Computed values

When a defect pair of a B-for-Si substitution and the O vacancy (BSi–VO) in zircon-type hafnium silicate (charge state 0, Cs symmetry) is calculated with PBEsol at r2SCAN's lattice, the average distance between the defect B atom and 3 neighboring O atoms is 1.400 Å.